Computed values

RPBE//r²SCAN+rVV10 run on Ge(001)-(2×1):Cl surface, apart from the reacting sites, reaction C2H4(g) → C2H4* (addition to dangling bonds; one C atom bonds to each site) at the two atoms of one dimer (bare Ge and bare Ge), periodic surface cell, 2.56 nm² (remark: not checked against measurements) finished: adsorption energy before reaction (negative if bound) = -0.32 eV, reaction energy (from the separated reactants to the product) = -0.80 eV
HSE06-D3(BJ)//r²SCAN+rVV10 run on LiF(100), ligand transfer F* + BCl3 → Cl* + BFCl2, which hands Cl to a top Li atom (originally bonded to 5 F), 1.18 nm² cell (remark: not checked against measurements) finished: adsorption energy before reaction (negative if bound) = -1.02 eV, reaction energy (from the separated reactants to the separated products) = -0.44 eV, reaction energy (from the separated reactants to the adsorbed products, before desorption) = -0.82 eV, desorption energy of the gaseous product = 0.37 eV
HSE06-D3(BJ)//r²SCAN+rVV10 run on Si0.5Ge0.5(100)-(2×1), with one H on each dimer atom, reaction Si-H* + ZrCp(NMe2)3 → Si-Zr(C5H5)(NMe2)2* + HNMe2 (ligand exchange on a hydrogen-ended surface), 1.22 nm² cell (remark: not checked against measurements; one random arrangement of the alloy) finished: adsorption energy before reaction (negative if bound) = -0.81 eV, reaction energy (from the separated reactants to the separated products) = -0.61 eV, reaction energy (from the separated reactants to the adsorbed products, before desorption) = -0.99 eV, desorption energy of the gaseous product = 0.38 eV
RPBE//r²SCAN+rVV10 run on diamond(111) covered with H, reaction SiH3(g) + H* → SiH4(g) (abstraction by a radical) at a surface C atom, periodic surface cell, 0.88 nm² (remark: not checked against measurements) finished: adsorption energy before reaction (negative if bound) = 0.07 eV, reaction energy (from the separated reactants to the separated products) = 0.34 eV, reaction energy (from the separated reactants to the adsorbed products, before desorption) = 0.45 eV, desorption energy of the gaseous product = -0.12 eV
HSE06-D3(BJ)//r²SCAN+rVV10 with a ωB97M-V cluster correction run on Cl-terminated Si(100)-(2×1), one Cl per dimer atom, etch step (*Si)2SiCl2 + Br(g) → (*Si)SiBrCl2 + *Si• (Br• breaking the Si-Si back bond; once the site has reacted with 1 Cl2), 1.18 nm^2 surface supercell (remark: not checked against measurements; includes the strain of a crowded layer; without the halogen atom's spin-orbit coupling) finished: adsorption energy before reaction (negative if bound) = -0.23 eV
HSE06-D3(BJ)//r²SCAN+rVV10 run on amorphous SiO2 with 4.1 F/nm², etch step (*O)2SiF2 + Cl2(g) → (*O)SiClF2 + *OCl (Cl2 breaking the Si-O back bond; once the site has reacted with 1 HF), 1.45 nm² cell, Si site starting with 1.56 and 1.57 Å bonds to F and 1.60 and 1.60 Å bonds to O (remark: not checked against measurements; one patch of a glass that a learned potential made; one site of one small amorphous model; the surface is metastable, as it has a lower form) finished: adsorption energy before reaction (negative if bound) = -0.31 eV, reaction energy (from the separated reactants to the product) = 1.34 eV, reaction energy (from the separated reactants to the product, at the best site found) = 1.06 eV
HSE06-D3(BJ)//r²SCAN+rVV10 run on bare GaAs(110), etch step PF3(g) → F (on 1 Ga) + PF2 (on 1 As) (PF3 breaking its P-F bond), 1.35 nm² cell (remark: not checked against measurements) finished: adsorption energy before reaction (negative if bound) = -0.57 eV, reaction energy (from the separated reactants to the product) = -0.13 eV
HSE06-D3(BJ)//r²SCAN+rVV10 with a CCSD(T) cluster correction run on β-Si3N4(0001) surface with 6.0 NH2/nm² and 6.0 NH/nm², reaction N-Zr(C5H5)(NH2)2* + NH3 → N-Zr(NH2)3* + CpH (co-reactant's ligand exchange; following N-H* + ZrCp(NMe2)3 → N-Zr(C5H5)(NMe2)2* + HNMe2 and then N-Zr(C5H5)(NMe2)2* + NH3 → N-Zr(C5H5)(NH2)(NMe2)* + HNMe2 and then N-Zr(C5H5)(NH2)(NMe2)* + NH3 → N-Zr(C5H5)(NH2)2* + HNMe2; the grafted Zr is bonded to one NH of the surface), slab area 1.50 nm² per cell (remark: not checked against measurements) finished: adsorption energy before reaction (negative if bound) = -0.77 eV, reaction energy (from the separated reactants to the separated products) = 1.23 eV, reaction energy (from the separated reactants to the adsorbed products, before desorption) = 0.89 eV, desorption energy of the gaseous product = 0.34 eV